Crystal & Symmetry & Case & Theory & Remark & Result \\
\hline
reaction Co(tmeda)Cl2* → Co(CH3N(CH3)CH2CHN(CH3)CH3)Cl2* + H* on Al/Co-terminated CoAl(110) & - & tmeda: tetramethylethylenediamine & rev-vdW-DF2 & this method missed its lab check & activation barrier from the adsorbed reactant 1.64 eV; energy of the transition state relative to the gas-phase reactant -0.41 eV \\
P42/mnm SnO$_{2}$ with [W_Sn] = 1.1×10²¹ cm⁻³ (4.17% of Sn sites) & - & non-SOC calculation, ordered array of neutral impurities, host at its undoped r2SCAN lattice constants & LAK on r²SCAN geometries & not checked against measurements; dopant states pin the Fermi level, so the carrier count is an estimate & magnetic moment per dopant 1.3 μB; magnetic moment on W 1.03 μB; magnetic moment on W's neighbors -0.04 μB \\
antimony-doped 4H-SiC (P6_3mc) containing 1.3×10²¹ cm⁻³ of substitutional Sb_Si (2.78% of that sublattice) & - & dopants: neutral and periodic, site: quasi-cubic, neighbors: 4 C, lattice: undoped r2SCAN, site symmetry: 3m, SOC: off & LAK on r²SCAN geometries & not checked against measurements; another form is close in energy, and other methods may prefer it & dopant scattering potential for electrons (rms matrix element times cell volume, between states 0.79 Å⁻¹ apart and 0.40 eV from the band edge) 10 eV Å³ \\
α-AlF$_{3}$(01-12) at the hexacoordinated surface site & - & ligand transfer F* + SiHCl(CH3)2 → Cl* + SiHF(CH3)2, which hands Cl to a top Al atom (originally bonded to 6 F), surface unit cell of 1.92 nm² & r²SCAN+rVV10 & the saddle may be that of another motion & zero-point correction to the activation barrier (from the adsorbed state) -0.02 eV; zero-point correction to the transition-state energy (relative to the separated reactants) 0.02 eV \\
hydroxylated (101) surface of α-cristobalite SiO$_{2}$, 4.9 OH nm⁻², all single silanols & - & reaction O-SiMe2(NMe2)* + H2O → O-SiMe(NMe2)(OH)* + CH4 (co-reactant's ligand exchange; following O-H* + SiMe2(NMe2)2 → O-SiMe2(NMe2)* + HNMe2; the grafted Si is bonded to one O of the surface), surface cell area 1.63 nm² & r²SCAN+rVV10 & - & zero-point correction to the activation barrier (from the adsorbed state) -0.10 eV; zero-point correction to the transition-state energy (relative to the separated reactants) 0.01 eV; zero-point correction to the adsorption energy before reaction 0.11 eV; zero-point correction to the reaction energy (from the separated reactants to the separated products) 0.07 eV \\
clean Si(001)-2×1, with its top layer of Ge & - & reaction BH3(g) → BH2* + H* (dissociative adsorption) at the two atoms of one dimer (bare Ge and bare Ge), 2.36 nm² cell & transition-state theory on RPBE//r²SCAN+rVV10 & r2SCAN+rVV10 missed its lab check on barriers & log10 of the rate constant of crossing the barrier in s⁻¹ (from the adsorbed state, 400 °C) 12.0; log10 of the rate constant of crossing the barrier in s⁻¹ (from the adsorbed state, 600 °C) 12.3 \\
HCl on bare θ-phase TaN(0001) terminating in Ta & - & non-dissociative adsorption, θ = 1.12 nm⁻² & RPBE & the same calculation in r2SCAN+rVV10 missed its lab check; the surface is metastable, as it has a lower form; at best metastable, as a reacted form is lower in r2SCAN+rVV10 & adsorption energy (negative if bound) 0.05 eV \\
GaN & - & F–F defect pair (F$_{\mathrm{N}}$–F$_{\mathrm{i}}$), most stable geometry for each charge state & hybrid DFT (HSE06) & not checked against measurements & lowest principal value of the elastic dipole (positive if it expands the crystal) (charge +1, Fermi level at the valence band top) 11.9 eV; middle principal value of the elastic dipole (positive if it expands the crystal) (charge +1, Fermi level at the valence band top) 15.4 eV; highest principal value of the elastic dipole (positive if it expands the crystal) (charge +1, Fermi level at the valence band top) 21.9 eV \\
amorphous In-Ga-O with In:Ga = 3:1 & - & sample 2, generated by quenching, no defect introduced & LAK ΔSCF on r²SCAN geometries & such values missed their lab check; a learned potential made the glass & change in the mean binding-energy difference O 1s less In 3d (relative to crystalline In2O3) 0.01 eV; change in the mean binding-energy difference O 1s less Ga 2p (relative to crystalline β-Ga2O3) -0.40 eV \\
α-Al2O3 & R-3c & As on Al's site, charge -2, As relaxed off the site, no free-carrier scattering, 1e20 defects/cm³ & PBEsol (partly with r²SCAN force constants) + T-matrix and Boltzmann transport & the same calculation in r2SCAN missed its lab check on dopants that give free carriers; the defect's scattering is probably a little low & lattice thermal conductivity at 300 K (perpendicular to c) 23.8 W/(m K); lattice thermal conductivity at 300 K (along c) 23.4 W/(m K) \\
the reaction Co(NO)* → Co* + NO* on Co/Si-terminated CoSi(100) precovered with 15.4 Si per nm² & - & 1.17 nm² cell & rev-vdW-DF2 & this method puts whole depositions too far uphill; the surface itself rearranges; the layer rearranges into a higher form than its reference, and a lower one may exist & reaction energy (each species adsorbed separately) -0.90 eV \\
single gas-phase pair of neutral Mg and Co atoms & - & lowest-energy electronic solution found, vs. two non-interacting atoms & scalar-relativistic Hartree-Fock & not checked against measurements & interaction energy (1 Å apart) 57.82 eV; interaction energy (1.1 Å apart) 37.80 eV; interaction energy (1.2 Å apart) 25.20 eV; interaction energy (1.3 Å apart) 17.56 eV; interaction energy (1.4 Å apart) 12.76 eV; interaction energy (1.5 Å apart) 9.622 eV \\
gas-phase reaction IrBr3 + NH3 → IrBr2(NH2) + HBr & - & - & ωB97M(2)//PBE0-D3(BJ) & not checked against measurements; a ground state's spin is unsure & reaction enthalpy at 298 K 8.2 kJ/mol \\
zincblende SiC & - & Pd-on-Si substitution, +2 charge state, 1 × 10²⁰ defects per cm³, excluding phonon scattering by free carriers & PBEsol (partly with r²SCAN force constants) + T-matrix and Boltzmann transport & the same calculation in r2SCAN missed its lab check on dopants that give free carriers; the defect's scattering is probably a little low; may not be converged in the phonon mesh; from a small supercell, whose images affect the defect strongly & lattice thermal conductivity at 300 K (free paths limited by boundaries to 20 nm) 29.1 W/(m K); lattice thermal conductivity at 300 K (free paths limited by boundaries to 100 nm) 62.3 W/(m K); lattice thermal conductivity at 300 K (free paths limited by boundaries to 1000 nm) 98.5 W/(m K) \\
reaction Ni(CH2CHCH2)(Cp)* + H* → Ni(Cp)* + CH3CHCH2* on Al/Ni-terminated NiAl(110) & - & - & r²SCAN+rVV10//rev-vdW-DF2 & the same calculation in rev-vdW-DF2 missed its lab check; the path may rise further; only an estimate, as no saddle converged & activation barrier from the separately adsorbed reactants 0.79 eV \\
rutile TiO$_{2}$ with 1 Mg_Ti and 1 V_O per 16-f.u. cell & - & lowest-energy config. found, stress = 0, SG Cm, ideal rutile axes, a ≤ b & DFT (LDA) & the same calculation in PBEsol on the r2SCAN+rVV10 structure missed its lab check & optical permittivity along a 6.68; optical permittivity along b 6.68; optical permittivity along c 7.97 \\